Computed values

| compound | space group | case | theory | remark | E_a for diffusion at constant c_v [eV] |
|---|---|---|---|---|---|
| TiAl3 | I4/mmm, #139 | hafnium diffusion via vacancies, replacing aluminum, with an aluminum-site vacancy as its partner | PBEsol on r2SCAN geometries | the same calculation in r2SCAN missed its lab check; an upper bound | 0.96 |
| MoC | P-6m2, #187 | ruthenium diffusion via vacancies, replacing molybdenum, with a molybdenum-site vacancy as its partner | optB86b-vdW on r2SCAN geometries | the same calculation in r2SCAN missed its lab check | 3.11 |
| RuTi | Pm-3m, #221 | tungsten diffusion via vacancies, replacing ruthenium, with a ruthenium-site vacancy as its partner | optB86b-vdW on r2SCAN geometries | the same calculation in r2SCAN missed its lab check; an upper bound | 4.19 |
| Mo2C | Pbcn | W migration by the vacancy mechanism, on Mo's site, paired with a vacancy of Mo, axes a < c < b | r²SCAN | this method missed its lab check | 2.65 |